[B3LYP-D4/C-PCM] second transition state in the aqueous cleavage of the Si-O bond of Si(OH)-O at a corner of the cube Si8O12, whose other corners bear H (a cluster model of SiO2) by HF2⁻, 3 further explicit waters, etchant at 1 mol/L, associative path; at this point: Si-O breaks and H transfer: Si-O distance (bond to the leaving group) = 2.028 Å
[r²SCAN] interstitial C at the Al-terminated θ-CuAl2(001)/N-terminated WC-type TaN(0001) coincidence interface, one solute atom per 1.08 nm², matched at 3:15 surface cells, rotated by 15°, TaN strained by 0.1% and -3.7% (remark: this method missed its lab check; an idealized interface, with no sites tried inside the TaN; the fracture surfaces are metastable; the conductor would break within itself first): Rice-Wang change in the work of separation per solute atom (negative if embrittling) (solute on the CuAl2 fracture surface) = -0.56 eV, change in the work of separation per area (solute on the CuAl2 fracture surface) = -0.08 J/m²
[DD-RSH-CAM] cubic Zn4SeS3 in P-43m, F on the S site, an ordered alloy: distance from the F atom to its nearest neighbour, Zn (charge +1) = 1.97 Å, displacement of the F atom from the lattice site (charge +1) = 0.57 Å, distance from the F atom to its nearest neighbour, Zn (charge -1) = 1.92 Å, displacement of the F atom from the lattice site (charge -1) = 1.20 Å
[HISS] α-gallium nitride, Be–Sc defect pair (Be(Ga)–Sc(Ga)), net spin 1 μB at charge 0 and 0 μB at charge -1 (remark: such barriers missed their lab check, and real ones can be far lower): classical capture barrier from the configuration-coordinate curves (electron capture at charge 0) = 1.94 eV
[GGA-PBEsol] praseodymium-doped tetragonal ZrO2 (space group P42/nmc) with Pr on 18.8% of its cation sites and compensating vacancies on 4.69% of its O sites, stress-free, one quasi-random Zr26Pr6O61 cell (remark: the same calculation in r2SCAN+rVV10 missed its lab check; the tetragonal cell is distorted, and is tetragonal only on average; nearer to cubic than to tetragonal): mean static permittivity (at fixed strain) = 33.7, lowest principal static permittivity (at fixed strain) = 30.1, middle principal static permittivity (at fixed strain) = 32.9, highest principal static permittivity (at fixed strain) = 37.9
[r2SCAN+rVV10 on r2SCAN geometries] additional molybdenum atom in the amorphous Zr2Al2O7 matrix, charge +3, mean over cells (remark: not checked against measurements; a learned potential made the glass; a lower path may be missing): barrier to migrate 10 Å from its lowest site = 4.93 eV
[LDA] rutile TiO2 supercell (16 formula units) containing 1 interstitial H plus 1 Nd substituting for Ti, lowest arrangement found, stress-free, space group P1, the ideal rutile cell's axes a ≤ b, single domain at 0 K and fixed strain (remark: the same calculation in r2SCAN+rVV10 missed its lab check; the rutile cell is partly reconstructed; the rutile cell can't hold a distortion that may lower it; seems to include a switch that may be irreversible; the cell is polar, so this may be a frozen ferroelectric's response; undoped rutile TiO2 comes out much too soft): permittivity between fields of ±1 MV/cm (along c) = 232, polarization induced by 1 MV/cm (along c, in the stiffer sense) = 14.24 μC/cm², energy density stored at 1 MV/cm (along c, in the stiffer sense) = 6.64 J/cm³, polarization induced by 1 MV/cm (along c, in the softer sense) = 26.59 μC/cm², energy density stored at 1 MV/cm (along c, in the softer sense) = 12.22 J/cm³
[r²SCAN] Ia-3 phase of In2O3 in which selenium substitutes for 6.25% of the indium atoms (1.9×10²¹ dopants per cm³), periodic array of neutral dopants, site beside 6 O, at the undoped r2SCAN lattice, site symmetry 1, no spin-orbit coupling (remark: not checked against measurements; another form is close in energy, and other methods may prefer it): Fermi level above the conduction band edge = 1.275 eV
[r²SCAN] Al,V:HfO2, orthorhombic Pbcn, 9.38% Al + 9.38% V on cation sites, stress-free, one quasi-random Hf26Al3V3O64 cell (remark: not checked against measurements): shortest edge of the pseudocubic cell = 4.830 Å, middle edge of the pseudocubic cell = 5.128 Å, longest edge of the pseudocubic cell = 5.680 Å
[rev-vdW-DF2//r2SCAN+rVV10] (2×1)-reconstructed Si(100) surface with each dimer atom capped by a single H, etch step H2O2(g) → H2O (near the surface, with no covalent bond to it) + O (on the site's neighbour Si and a further Si), with the surface's Si-Si and As-Si parted (the first reaction of H2O2 near the Si-Si back bond of (*Si)2(*SiH)SiH; doped with As; As in place of a subsurface Si, two bonds from the site), 1.18 nm² cell (remark: not checked against measurements; a state is metallic, and so sensitive to the k-mesh; for very heavy doping, and the dopant's effect is uncertain by about 0.1 eV): reaction energy (from the separated reactants to the product) = -3.95 eV
[rev-vdW-DF2] NO* on Al/Cu-terminated η2-CuAl(001) (b < c < a), 1.23 nm² cell: work function (0.8 per nm²) = 4.32 eV, mean Bader charge per adsorbate (0.8 per nm²) = -2.18 e
[LDA on PBEsol geometries] orthorhombic titanium disilicide (TiSi2) in Fddd, Mo randomly substituted for Ti, 11.9 per 100 lattice sites, or 36% of the Ti sites: density of states at the Fermi level = 0.37 states/(eV atom)
[harmonic transition-state theory on optB88-vdW//rev-vdW-DF2] BH3* → BH2* + H* step on an Ir(111) slab with 2.5 Me-amd per nm² already adsorbed, 1.61 nm² cell, Me-amd: N,N'-dimethylacetamidinate (remark: the same calculation in rev-vdW-DF2 missed its lab check on clean surfaces' barriers; no saddle was found on the path; further bonds break past the saddle): log10 of the forward rate constant in s⁻¹ (200 °C) = 12.8, log10 of the forward rate constant in s⁻¹ (300 °C) = 12.9, log10 of the forward rate constant in s⁻¹ (400 °C) = 13.0, log10 of the backward rate constant in s⁻¹ (300 °C, per site at unit coverages) = 13.1
[LAK on r2SCAN geometries] a-In-Ga-O (cation ratio In:Ga = 3:1), O atom (bonded to 2 In and 1 Ga; 2.58 Å from the defect) at interstitial H (charge -1; as H on metal; nearest metals Ga at 1.7 Å, In at 2.3 Å, Ga at 2.9 Å, Ga at 3.2 Å and In at 3.3 Å) (remark: such values missed their lab check; a learned potential made the glass; usually not the lowest form at this charge): quadrupole coupling C_Q of ¹⁷O = 5.73 MHz
[GGA-PBEsol] amorphous InGaZnO4 surface carrying 6.9 × 10¹⁴ OH/cm², band of the Al-O stretch of OH bonded to Al and In (mixed with the symmetric Al-C stretch of CH3 bonded to Al; 2 modes per cell) at the reacting site after the step O-H* + AlMe3 → O-AlMe2* + CH4, 1.2 nm² cell (remark: such values missed their lab check in r2SCAN+rVV10; one small patch, and a learned potential made the glass; the product may have lower forms): harmonic wavenumber (intensity-weighted mean) = 508 cm-1
[r2SCAN ΔSCF on r2SCAN+rVV10 geometries] β-Si3N4(0001) with 6.0 F and 6.0 NH per nm², C atom (in C11H13Hf; bonded to H, 2 C and Hf; one of 10 alike) of reacted HfCp2Me2 (split into C11H13FHf (with F from the slab, with no bond to the surface) and CH3 (on Si)), coverage 0.67 per nm² (remark: not checked against measurements; other products may be lower): core-level C 1s binding-energy shift (relative to C bonded to H, 2 C and Hf in gaseous HfCp2Me2) = -0.14 eV, initial-state part of the C 1s shift (relative to C bonded to H, 2 C and Hf in gaseous HfCp2Me2) = 0.59 eV, final-state (screening) part of the C 1s shift (relative to C bonded to H, 2 C and Hf in gaseous HfCp2Me2) = -0.73 eV
[harmonic transition-state theory on r2SCAN+rVV10//rev-vdW-DF2] reaction O2* → 2 O* on Si-terminated Mo3Si(110) precovered with 17.0 O per nm², 1.35 nm² cell (remark: the same calculation in rev-vdW-DF2 missed its lab check on clean surfaces' barriers; the surface itself rearranges; the layer rearranges into a lower form than its reference; an adsorbed state may be short-lived; it may split as it lands; the layer has a lower arrangement that the search missed; counts from the reactant's rearranged layer; the search may have missed a lower arrangement of the layer; may include a further rebuilding of the surface): log10 of the forward rate constant in s⁻¹ (200 °C) = 6.4, log10 of the forward rate constant in s⁻¹ (300 °C) = 7.6, log10 of the forward rate constant in s⁻¹ (400 °C) = 8.4
[HSE06 on r2SCAN geometries] non-crystalline In–Ga–Zn oxide with [In]:[Ga]:[Zn] = 1:1:4, O atom (bonded to 4 Zn; 3.63 Å from the defect) at an O vacancy (charge +2; the missing O was bonded to 1 Ga and 3 Zn; nearest metals Ga at 1.8 Å, Zn at 2.0 Å, Zn at 2.3 Å, Zn at 2.5 Å and Ga at 2.9 Å) (remark: such values missed their lab check; a learned potential made the glass): quadrupole coupling C_Q of ¹⁷O = 2.20 MHz
[HSE06] β-gallium oxide in C2/m, Be–Mg defect pair (Be(Ga)–Mg(Ga)), charge -1, spin 1/2, on the Ga site with 4 O at a mean 1.84 Å and the Ga site with 6 O at a mean 2.00 Å, about C1 symmetry, nucleus: Ga with 4 O at 1.81 to 1.91 Å, 1.91 Å from the atom with the most spin (remark: the isotropic part lacks core polarization): principal ⁶⁹Ga hyperfine value (smallest in size) = -77.9 MHz, principal ⁶⁹Ga hyperfine value (middle in size) = -80.5 MHz, principal ⁶⁹Ga hyperfine value (largest in size) = -83.3 MHz
[r²SCAN] amorphous Ga-Zn oxide (Ga:Zn = 1:1), O atom (bonded to 2 Ga and 1 Zn at 1.80 to 1.98 Å), defect-free, quenched sample 4 (remark: such values missed their lab check; a learned potential made the glass): quadrupole coupling C_Q of ¹⁷O = 4.55 MHz, field-gradient asymmetry η = 0.46
[GGA-PBEsol] zinc-blende AlAs in F-43m, Ca migration by the interstitial mechanism, path: the lowest for long-range travel, charge +2 (remark: not checked against measurements): lowest principal value of the saddle's elastic dipole less the ground state's orientation average (positive if it expands the crystal) = -5.4 eV, middle principal value of the saddle's elastic dipole less the ground state's orientation average (positive if it expands the crystal) = 7.2 eV, highest principal value of the saddle's elastic dipole less the ground state's orientation average (positive if it expands the crystal) = 7.2 eV
[DD-RSH-CAM] fluorite calcium fluoride, Re on the Ca site: distance from the Re atom to its nearest neighbour, F (charge -2) = 1.97 Å, displacement of the Re atom from the lattice site (charge -2) = 1.00 Å, distance from the Re atom to its nearest neighbour, F (charge -3) = 2.45 Å, displacement of the Re atom from the lattice site (charge -3) = 0.84 Å, distance from the Re atom to its nearest neighbour, F (charge -4) = 2.82 Å, displacement of the Re atom from the lattice site (charge -4) = 0.82 Å
[binary-encounter-Bethe (BEB) theory on G0W0 levels//ωB97X-D3(BJ)] gaseous MoBr(CO)2, name: bromodicarbonylmolybdenum (remark: not checked against measurements; a ground state's spin is unsure): total electron-impact ionization cross section at 70 eV = 15.9 Å², total electron-impact ionization cross section at 100 eV = 15.5 Å², total electron-impact ionization cross section at 200 eV = 12.4 Å², total electron-impact ionization cross section at 500 eV = 7.36 Å², total electron-impact ionization cross section at 1000 eV = 4.49 Å²
[HSE06 + one-dimensional multiphonon theory] cubic yttrium oxide in Ia-3, Sb on the Y site, on the Y site with 6 O neighbours at a mean 2.28 Å, net spin 0 μB at charge +2 and 1 μB at charge +1 (remark: one charge is never the lowest (negative U); from an extrapolated curve; near or past the s-wave limit, so it only shows fast capture; such values missed their lab check badly, and real capture can be far faster): direct multiphonon capture cross-section at 300 K (electron capture at charge +2) = 1.6e-13 cm², direct multiphonon capture cross-section at 150 K (electron capture at charge +2) = 2.2e-13 cm², direct multiphonon capture cross-section at 450 K (electron capture at charge +2) = 1.8e-13 cm², direct multiphonon capture coefficient at 300 K (electron capture at charge +2) = 2.6e-06 cm³/s, activation energy of the capture cross-section near 300 K (electron capture at charge +2) = 0.00 eV